| crystal | symmetry | case | theory | remark | result |
|---|---|---|---|---|---|
| reaction of [Ge(OH)5]⁻ with C4H6O6 in water to give [Ge(C4H4O6)(OH)3(H2O)]⁻ and H2O | - | ligand, in any protonation state: L-tartrate | PBE0-D3(BJ)/SMD//B3LYP-D4 with no outer waters | not checked against measurements, and ωB97M-V/SMD's mean absolute error on binding constants is 8.1 log units | decimal logarithm of the equilibrium constant K at 25 °C 9.0 |
| beta-Si3N4 | - | boron atom occupying a nitrogen lattice site, 2c (on the threefold axis) N site, neutral, B relaxed off the site, 1e20 defects/cm³, 300 K, relaxation-time approximation | HSE06 (partly with r²SCAN force constants) + T-matrix and Boltzmann transport | the same calculation in r2SCAN missed its lab check; this method makes the pure crystal's conductivity far too high | vibrational frequency below which modes carry 50% of the phonon heat flux 3.9 THz; MFP at the 50% point of the phonon thermal conductivity accumulation function 400 nm |
| amorphous SiO2 with 4.1×10¹⁴ OH/cm² | - | reaction O-[C4H12NSi]* + MoCp2H2 → O-MoH(C5H5)2* + [C4H12NSi]H (MoCp2H2 = bis(cyclopentadienyl)dihydridomolybdenum) at a full inhibitor layer of bis(dimethylamino)dimethylsilane (bound by SiMe2(NMe2)2 + H* → SiC4H12N* + C2H7N; 2.1 per nm²), less one molecule per cell,, lateral cell area: 1.45 nm² | r²SCAN+rVV10 | an unconfirmed saddle; one patch of a glass that a learned potential made; the reference layer relaxed to a lower form; the slab has a lower form | dTS(Si–H), reacting atoms 1.52 angstrom; dTS(Mo–O), reacting atoms 2.84 angstrom; dTS(Si–O), reacting atoms 2.94 angstrom; dTS(Mo–H), reacting atoms 2.13 angstrom |
| the gas-phase ion-pair formation e⁻ + Cu(acac)(NH3) → Cu(NH3)⁺ + acac⁻ + e⁻ | - | acac: acetylacetonato | ωB97M-V//ωB97X-D3(BJ) | not checked against measurements | minimum energy thermochemically required for the reaction at 0 K 7.02 eV |
| free-standing SnO monolayer with an Ti adatom | - | - | HSE06 | the same atoms are lower as another defect; such sites, shapes and spins missed their lab check | Bader charge of the Ti atom in charge state -2 0.24 e |
| gas-phase dissociation SnMe(vinyl) → Sn(vinyl) + CH3 | - | - | CCSD(T)//ωB97X-D3(BJ) | not checked against measurements | bond dissociation energy at 0 K 2.38 eV |
| gas-phase reaction HCl + SiH3OSiOSiH3 → SiHCl(OSiH3)2 | - | second reactant: a molecular model of a twofold Si, which is a silylene; surface modeled: silica | ωB97M-V//ωB97X-D3(BJ) | not checked against measurements | 298 K reaction enthalpy -239.3 kJ/mol; molar Gibbs energy change on reaction at 100 °C and a pressure of 1 bar -185.7 kJ/mol; molar Gibbs energy change on reaction at 200 °C and a pressure of 1 bar -170.4 kJ/mol; molar Gibbs energy change on reaction at 300 °C and a pressure of 1 bar -155.0 kJ/mol; molar Gibbs energy change on reaction at 400 °C and a pressure of 1 bar -139.5 kJ/mol |
| gas-phase dissociation Co(SiCl3)⁺ (rearranged) → Co⁺ + SiCl3 | - | - | ωB97M-V//ωB97X-D3(BJ) | not checked against measurements; a ground state's spin is unsure | D(0 K) 2.11 eV |
| decomposition of adsorbed CCHCHCHC to adsorbed CHCHCHC and adsorbed atomic carbon on the Ru(0001) surface | - | - | rev-vdW-DF2 | not checked against measurements | reaction energy with each species adsorbed separately 0.32 eV |
| clean Co(0001) surface | - | surface Co atom (bonded to 9 Co, and to C and W of the adsorbate; level with the adsorbate-free surface's top heavy atom; one of 2 alike) beside reacted W(CO)6 (split into C5O5W (on Co) and CO (on Co)), coverage = 1.19/nm2 | r²SCAN on r²SCAN+rVV10 geometries | other products may be lower | Bader charge on Co in the ground state -0.06 e; q_Bader(Co) with the core hole (hole charge included) -0.13 e; ground-state μ_spin(Co) 1.46 μB; Co local spin moment in the core-ionized state 0.29 μB |
| HCN adsorbed on Al/Rh-terminated RhAl(110) | - | - | optB88-vdW//rev-vdW-DF2 | the same calculation in rev-vdW-DF2 missed its lab check on binding energies | harmonic free energy of adsorption at 10 Pa and 200 °C 0.01 eV; harmonic free energy of adsorption at 10 Pa and 300 °C 0.27 eV; harmonic free energy of adsorption at 10 Pa and 400 °C 0.51 eV |
| amorphous InGaO_x (In/Ga = 2/1) | - | O atom (bonded to 2 In and 2 Ga; 3.84 Å from the defect) at interstitial H (charge -1; as a hydroxyl; nearest metals Ga at 2.3 Å, In at 2.6 Å, Ga at 2.7 Å, In at 3.0 Å and Ga at 3.5 Å) | r²SCAN | not checked against measurements; a learned potential made the glass; it may ionize in a larger cell; metals trap two of the electrons, and in HSE06 such forms are almost never as stable as charge +1; includes a lasting rearrangement of the glass; without the cell's charged background, about 0.2 eV higher per unit of positive charge; with the core hole its sign may differ | initial-state ΔBE(O 1s) vs. the O mean in the defect-free film 0.60 eV; initial-state O 1s core-level binding energy shift relative to the same atom in the defect-free structure -0.13 eV |
| the gas-phase dissociative electron attachment e⁻ + TaMeCl → TaCl⁻ + CH3 | - | - | CCSD(T)//ωB97X-D3(BJ) | not checked against measurements; includes a large, rough spin-orbit shift; a ground state's spin is unsure | minimum energy thermochemically required for the reaction at 0 K 1.73 eV |
| amorphous Al2O3 with 7.2 OH per nm² | - | reaction Mo(CO)6 → Mo(CO)5* + CO at a full inhibitor layer of trichloro(propyl)silane (bound by Si(nPr)Cl3 + H* → SiC3H7Cl2* + HCl; 2.7 per nm²), less one molecule per cell,, 1.11 nm² cell, gas at 10 Pa | transition-state theory on rev-vdW-DF2//r²SCAN+rVV10 | not checked against measurements; an unconfirmed saddle; one patch of a glass that a learned potential made; the slab has a lower form; with estimated vibrations | activation energy for reaction out of the adsorbed state from the Arrhenius equation at 250 °C 1.51 eV; log10 of the rate constant from the adsorbed state in s⁻¹ at 250 °C -2.8; base-10 logarithm of the reverse rate coefficient in s⁻¹ at 250 °C 7.4; log10 of the reaction probability per impingement at T = 250 °C -13.8 |
| gas-phase reaction CuF2 → CuF + F | - | - | r²SCAN-D4//PBE0-D3(BJ) | the program warned about an electronic state | bond dissociation enthalpy at 298 K 387.0 kJ/mol |
| clean TiN (100) facet | - | reaction MoF6 → MoF5* + F*, lateral cell area 1.16 nm², under 10 Pa of gas | transition-state theory on optB88-vdW//r²SCAN+rVV10 | r2SCAN+rVV10 missed its lab check on sticking probabilities; a structure isn't fully relaxed; the path was followed in a higher electronic state | log10 of the site-normalised net rate (s⁻¹) at 150 °C, parallel reactions not considered 4.2; log10 of the site-normalised net rate (s⁻¹) at 250 °C, parallel reactions not considered 4.2; log10 of the site-normalised net rate (s⁻¹) at 350 °C, parallel reactions not considered 4.2; log10 of the site-normalised net rate (s⁻¹) at 450 °C, parallel reactions not considered 4.1 |
| gaseous YEtCl2⁻ | - | doublet, rearranged, anion of: dichloro(ethyl)yttrium | ωB97X-D3(BJ) | - | zero-point vibrational energy (ZPVE) 1.749 eV |
| O vacancy near the amorphous HfO2/amorphous Al2O3 interface | - | 0.9 Å into the amorphous HfO2 from interface 1, total charge +2, reaction: H in the O vacancy + H on a nearby anion → the vacancy + H2 | r²SCAN + transition-state theory with a kT/h prefactor | one path at one site in one model; may include a change elsewhere in the stack; not checked against measurements | order of magnitude, log10(k/s⁻¹), of the forward rate with zero-point vibrational energy correction at 125 °C 0.3; order of magnitude, log10(k/s⁻¹), of the forward rate with zero-point vibrational energy correction at 400 °C 5.7 |
| NiSi | Pnma | disorder due to antisite defects, S_LRO = 0.50, versus 1 for the ordered crystal and 0 for random site occupancy, static ions, orientational average | r²SCAN + Kubo-Greenwood on PBEsol geometries | not checked against measurements; the lattice partly rebuilt itself on relaxing; a cell changed shape, which a film might not allow | residual resistivity ρ0 163 μΩ-cm |
| the gas-phase dissociative ionization e⁻ + CF2=CFCH=CH2 → CH2CCFCF2 + H⁺ + 2 e⁻ | - | parent molecule: 1,1,2-trifluoro-1,3-butadiene | CCSD(T)//ωB97X-D3(BJ) | - | minimum energy thermochemically required for the reaction at 0 K 18.15 eV |
| gaseous InH2(PH3)⁻ | - | singlet, anion of: dihydrido(phosphine)indium | ωB97X-D3(BJ) | - | shortest center-to-ligand In-H distance 1.882 angstrom; center-to-ligand d_max(In–H) 1.921 angstrom; In-P internuclear distance 2.887 angstrom; H-In-H bond angle 92 degrees; smallest H–In–P bond angle 62 degrees; ∠(H–In–P)_max 83 degrees |
| amorphous Ga-Zn oxide (Ga:Zn = 1:5) | - | O atom (bonded to 3 Zn; 3.75 Å from the defect) at interstitial H (charge +1; as a hydroxyl; nearest metals Zn at 2.4 Å, Zn at 2.6 Å, Zn at 2.6 Å, Zn at 2.6 Å and Zn at 2.7 Å) | r²SCAN | such values missed their lab check; a learned potential made the glass | C_Q(¹⁷O) 5.00 MHz; electric field gradient asymmetry parameter 0.55 |
| wurtzite Al0.75Sc0.25N alloyed with Ga at 16.7% of the cation sites | - | 0 GPa, one Al28Sc12Ga8N48 quasirandom supercell, spatially uniform +P to −P switching through P6_3/mmc | PBEsol | not checked against measurements | energy barrier to polarisation reversal, ΔEb 131.9 meV per formula unit; energy of the switched state referenced to the as-built state, dopants staying on the same sites 4.0 meV per formula unit |
| TaN | P-6m2 | WC-type structure, in shear on (0001) along [1-100], other stresses relaxed | r²SCAN | - | stored elastic energy under 1.4% shear deformation 1.7 meV/atom; stored elastic energy under 3.5% shear deformation 10.3 meV/atom; stored elastic energy under 7% shear deformation 40.6 meV/atom; stored elastic energy under 10.5% shear deformation 88.7 meV/atom; stored elastic energy under 14% shear deformation 150.0 meV/atom; stored elastic energy under 15.9% shear deformation 185.4 meV/atom |
| gaseous TeMe(NHMe)⁺ | - | doublet, cation of: methyl(methylamido)tellurium | ωB97X-D3(BJ) | - | Te(center)–C(ligand) distance 2.103 angstrom; Te-N internuclear distance 1.933 angstrom; ∠C–Te–N 96 degrees |
| gaseous AgI | - | name: silver monoiodide | ωB97M-V//ωB97X-D3(BJ) | not checked against measurements; includes a large, rough spin-orbit shift | adiabatic ionisation potential (AIP) 8.50 eV |
| Hf0.5Zr0.5O2:Mg (Pca2₁, 3.12% cation-site substitution, 1.56% of O sites vacant for charge balance) | - | (111)-oriented film at -2% biaxial strain, single Zr16Hf15MgO63 special quasirandom structure | r²SCAN+rVV10 | - | ⟨Z*⟩ of Mg 2.25 e; ⟨Z*⟩ of Hf 5.21 e; ⟨Z*⟩ of Zr 5.30 e; ⟨Z*⟩ of O -2.62 e |
| gaseous PMe2(OSiMe3) | - | name: dimethyl(trimethylsiloxy)phosphine | PBE0-D3(BJ)//ωB97X-D3(BJ) | not checked against measurements | IE_v 8.12 eV; adiabatic ionisation potential (AIP) 7.21 eV |
| hydrogen-passivated Si(100)-2×1 surface with a single H on every dimer atom | - | C atom (in C4H10Al; bonded to 2 H, C and Al; one of 2 alike) of the adsorbed product of the step Si-H* + AlEt3 → Si-AlEt2* + C2H6, coverage = 0.85/nm2 | HSE06 ΔSCF on r²SCAN+rVV10 geometries | its lab check passed, but had no case like this; the product may have lower forms | C 1s XPS binding energy referred to the vacuum level of the surface before adsorption and calibrated to a single measured peak 288.36 eV |
| bare W(110) | - | tris(tert-butoxy)(hydroxy)silane adsorbed, 1.13 nm² cell, gas at 10 Pa | transition-state theory on rev-vdW-DF2//r²SCAN+rVV10 | this method missed its lab check on desorption; crowded by its periodic images; the adsorbed molecule has a nearly broken bond | log10(equilibrium coverage) of the molecularly adsorbed species at 250 °C, as a fraction of sites and with reactions neglected -1.3 |
| perovskite phase of NaNbO3 | - | R3c phase, no external stress, a ≤ b ≤ c in pseudocubic notation | LDA | not checked against measurements; functionals give different space groups | mean interoctahedral B–X–B bond angle 155.0 degrees; maximum deviation of the cell angles from 90° 0.9 degrees |
| SiO2 on Si(001) (model 3) | - | O vacancy (charge 0; 0.4 Å into the Si from the interface; nearest its centre are Si at 1.4 Å, Si at 1.4 Å and O at 2.4 Å) in a stack | PBEsol on HSE06 geometries | atoms' shifts narrowly missed their lab check; one small model of the interface | defect-induced Si 2p XPS binding energy shift in the initial-state approximation, averaged over 2 atoms located 4.2 Å from the center of the defect -0.02 eV |